Calculated properties

layer of Si adatoms on the Ni-terminated (100) face of delta-phase Ni₂Si (axes b < a < c), simulation cell of 1.05 nm² in the surface plane by optB88-vdW//rev-vdW-DF2 (remark: not checked against measurements; the surface itself rearranges; at best metastable in rev-vdW-DF2) => mean formation energy per adsorbate (21.0 per nm², against SiH4(g) and H2(g)) 0.01 eV
atomic O overlayer on the Al-terminated γ-TiAl(110) surface, simulation cell of 1.37 nm² in the surface plane by RPBE//rev-vdW-DF2 (remark: not checked against measurements; the surface itself rearranges; may be far too high, as forms that rebuild the surface were set aside) => mean formation energy per adsorbate (19.0 per nm², against O2(g)) -4.09 eV
adlayer of iPr-amd on Co/Si-terminated CoSi2(110), 1.62 nm² cell, iPr-amd: N,N'-diisopropylacetamidinate by r2SCAN+rVV10//rev-vdW-DF2 (remark: not checked against measurements; a forced packing, past saturation) => mean formation energy per adsorbate (2.5 per nm², against CH4(g), NH3(g) and H2(g)) 7.00 eV
an adlayer of OH on Rh(111), 1.01 nm² cell by RPBE//rev-vdW-DF2 (remark: lies above a mixture of thinner and denser layers in rev-vdW-DF2) => mean formation energy per adsorbate (6.0 per nm², against H2O(g) and H2(g)) 0.45 eV, mean formation energy per adsorbate (9.9 per nm², against H2O(g) and H2(g)) 0.50 eV, mean formation energy per adsorbate (14.9 per nm², against H2O(g) and H2(g)) 0.89 eV
an adlayer of atomic H on Si-terminated C54-TiSi2(111), 1.36 nm² cell by r2SCAN+rVV10//rev-vdW-DF2 (remark: not checked against measurements; the surface itself rearranges) => mean formation energy per adsorbate (13.2 per nm², against H2(g)) -0.22 eV, mean formation energy per adsorbate (13.9 per nm², against H2(g)) -0.22 eV, mean formation energy per adsorbate (17.6 per nm², against H2(g)) -0.20 eV, mean formation energy per adsorbate (22.0 per nm², against H2(g)) -0.20 eV, mean formation energy per adsorbate (23.5 per nm², against H2(g)) -0.18 eV
NH adlayer on the Si-terminated IrSi(011) surface (axes b < a < c), simulation cell of 1.57 nm² in the surface plane by optB88-vdW//rev-vdW-DF2 (remark: not checked against measurements; lies above a mixture of thinner and denser layers in rev-vdW-DF2) => mean formation energy per adsorbate (2.5 per nm², against NH3(g) and H2(g)) 0.44 eV, mean formation energy per adsorbate (5.1 per nm², against NH3(g) and H2(g)) 0.35 eV, mean formation energy per adsorbate (7.6 per nm², against NH3(g) and H2(g)) 0.29 eV
NH₂ adlayer/HfSi(210) (Si-terminated, b < c < a), simulation cell of 1.07 nm² in the surface plane by RPBE//rev-vdW-DF2 (remark: not checked against measurements; the surface itself rearranges) => mean formation energy per adsorbate (9.4 per nm², against NH3(g) and H2(g)) 0.00 eV
H adatom layer on the (321) face of molybdenum, simulation cell of 1.11 nm² in the surface plane by optB88-vdW//rev-vdW-DF2 => mean formation energy per adsorbate (16.2 per nm², against H2(g)) -0.61 eV, mean formation energy per adsorbate (21.6 per nm², against H2(g)) -0.49 eV, mean formation energy per adsorbate (23.4 per nm², against H2(g)) -0.42 eV
adlayer of Cp on Al-terminated θ-CuAl2(001), simulation cell of 1.46 nm² in the surface plane by optB88-vdW//rev-vdW-DF2 (remark: not checked against measurements; the surface itself rearranges) => mean formation energy per adsorbate (4.8 per nm², against CH4(g) and H2(g)) 5.47 eV, mean formation energy per adsorbate (5.5 per nm², against CH4(g) and H2(g)) 5.78 eV
adsorbate layer of CH₃C on NiSi₂(111) with Si termination, simulation cell of 1.15 nm² in the surface plane by RPBE//rev-vdW-DF2 (remark: not checked against measurements; the surface itself rearranges; lies above a mixture of thinner and denser layers in rev-vdW-DF2) => mean formation energy per adsorbate (3.5 per nm², against CH4(g) and H2(g)) 3.10 eV
an adlayer of N(CH3)2 on Al/Sc-terminated Al3Sc(111), 1.16 nm² cell by RPBE//rev-vdW-DF2 (remark: not checked against measurements; the surface itself rearranges; at best metastable in rev-vdW-DF2; may be far too high, as forms that rebuild the surface were set aside) => mean formation energy per adsorbate (6.9 per nm², against CH4(g), NH3(g) and H2(g)) 3.21 eV
adsorbed (CH₃)₃CN on the Si-terminated (112) surface of tetragonal WSi₂, simulation cell of 1.24 nm² in the surface plane by r2SCAN+rVV10//rev-vdW-DF2 (remark: not checked against measurements; the surface itself rearranges; may be far too high, as forms that rebuild the surface were set aside) => mean formation energy per adsorbate (4.8 per nm², against CH4(g), NH3(g) and H2(g)) 3.29 eV
carbon adatom layer on the CoSi(100) surface exposing both cobalt and silicon, simulation cell of 1.17 nm² in the surface plane by optB88-vdW//rev-vdW-DF2 (remark: not checked against measurements; the surface itself rearranges) => mean formation energy per adsorbate (0.9 per nm², against CH4(g) and H2(g)) 2.52 eV, mean formation energy per adsorbate (3.4 per nm², against CH4(g) and H2(g)) 2.51 eV, mean formation energy per adsorbate (5.1 per nm², against CH4(g) and H2(g)) 2.52 eV, mean formation energy per adsorbate (6.8 per nm², against CH4(g) and H2(g)) 2.52 eV, mean formation energy per adsorbate (8.5 per nm², against CH4(g) and H2(g)) 2.58 eV
CH₃O adsorbed on Pt(111), simulation cell of 1.29 nm² in the surface plane by r2SCAN+rVV10//rev-vdW-DF2 => mean formation energy per adsorbate (0.8 per nm², against CH4(g), H2O(g) and H2(g)) 1.42 eV, mean formation energy per adsorbate (3.1 per nm², against CH4(g), H2O(g) and H2(g)) 1.54 eV, mean formation energy per adsorbate (4.7 per nm², against CH4(g), H2O(g) and H2(g)) 1.54 eV, mean formation energy per adsorbate (6.2 per nm², against CH4(g), H2O(g) and H2(g)) 1.58 eV, mean formation energy per adsorbate (7.8 per nm², against CH4(g), H2O(g) and H2(g)) 1.63 eV, mean formation energy per adsorbate (8.6 per nm², against CH4(g), H2O(g) and H2(g)) 1.73 eV
adsorbed layer of N atoms on Si-terminated NbSi₂(101̄2), simulation cell of 1.53 nm² in the surface plane by r2SCAN+rVV10//rev-vdW-DF2 (remark: not checked against measurements; the surface itself rearranges; at best metastable in rev-vdW-DF2; may be far too high, as forms that rebuild the surface were set aside) => mean formation energy per adsorbate (14.3 per nm², against N2(g)) -0.80 eV, mean formation energy per adsorbate (15.0 per nm², against N2(g)) -0.74 eV
Si(ads) on TaSi₂(101̄2) with Si termination, simulation cell of 1.53 nm² in the surface plane by optB88-vdW//rev-vdW-DF2 (remark: not checked against measurements) => mean formation energy per adsorbate (0.7 per nm², against SiH4(g) and H2(g)) -0.26 eV, mean formation energy per adsorbate (3.9 per nm², against SiH4(g) and H2(g)) -0.27 eV, mean formation energy per adsorbate (5.9 per nm², against SiH4(g) and H2(g)) -0.21 eV, mean formation energy per adsorbate (7.9 per nm², against SiH4(g) and H2(g)) -0.15 eV, mean formation energy per adsorbate (13.8 per nm², against SiH4(g) and H2(g)) 0.00 eV
layer of surface-bound CH₃O on a (110) slab of tetragonal MoSi₂ terminated by both Mo and Si atoms, simulation cell of 1.25 nm² in the surface plane by optB88-vdW//rev-vdW-DF2 (remark: not checked against measurements; the surface itself rearranges; at best metastable in rev-vdW-DF2; may be far too high, as forms that rebuild the surface were set aside) => mean formation energy per adsorbate (11.2 per nm², against CH4(g), H2O(g) and H2(g)) 0.64 eV, mean formation energy per adsorbate (12.8 per nm², against CH4(g), H2O(g) and H2(g)) 1.26 eV
an adlayer of CH3O on Si-terminated Mo5Si3(110), 1.01 nm² cell by rev-vdW-DF2 (remark: not checked against measurements; the surface itself rearranges) => mean formation energy per adsorbate (9.9 per nm², against CH4(g), H2O(g) and H2(g)) 0.43 eV
CH₃O adsorbed on Hf/N-terminated HfN(100), simulation cell of 1.03 nm² in the surface plane by r2SCAN+rVV10//rev-vdW-DF2 (remark: not checked against measurements; the surface itself rearranges; the program warned about an electronic state; may be far too high, as forms that rebuild the surface were set aside) => mean formation energy per adsorbate (12.7 per nm², against CH4(g), H2O(g) and H2(g)) -0.05 eV
CH adsorbed on Al/Rh-terminated RhAl(110), simulation cell of 1.01 nm² in the surface plane by RPBE//rev-vdW-DF2 (remark: not checked against measurements) => mean formation energy per adsorbate (1.0 per nm², against CH4(g) and H2(g)) 2.19 eV, mean formation energy per adsorbate (4.0 per nm², against CH4(g) and H2(g)) 2.24 eV, mean formation energy per adsorbate (5.9 per nm², against CH4(g) and H2(g)) 2.42 eV, mean formation energy per adsorbate (7.9 per nm², against CH4(g) and H2(g)) 2.49 eV, mean formation energy per adsorbate (9.9 per nm², against CH4(g) and H2(g)) 2.56 eV
atomic Zr(ads) layer on ZrSi₂(021) (Si-term., c < a < b), simulation cell of 0.92 nm² in the surface plane by RPBE//rev-vdW-DF2 (remark: not checked against measurements; at best metastable in rev-vdW-DF2; lies above a mixture of thinner and denser layers in rev-vdW-DF2) => mean formation energy per adsorbate (2.2 per nm², against Zr(s)) -0.24 eV
CH₃O adlayer/β-Mo₂N(001) (Mo/N-terminated), simulation cell of 1.08 nm² in the surface plane by optB88-vdW//rev-vdW-DF2 (remark: not checked against measurements; the surface itself rearranges; a forced packing, past saturation) => mean formation energy per adsorbate (12.0 per nm², against CH4(g), H2O(g) and H2(g)) 0.61 eV, mean formation energy per adsorbate (13.0 per nm², against CH4(g), H2O(g) and H2(g)) 0.95 eV
C adatom layer on the (111) face of nickel, simulation cell of 0.85 nm² in the surface plane by rev-vdW-DF2 (remark: not checked against measurements; the surface itself rearranges; may be far too high, as forms that rebuild the surface were set aside; the thin slab's top layer has slid) => mean formation energy per adsorbate (13.0 per nm², against CH4(g) and H2(g)) 1.81 eV
adsorbate layer of CN on Al₃Ti(110) with Al termination, simulation cell of 1.4 nm² in the surface plane by r2SCAN+rVV10//rev-vdW-DF2 (remark: not checked against measurements) => mean formation energy per adsorbate (0.7 per nm², against CH4(g), NH3(g) and H2(g)) 2.39 eV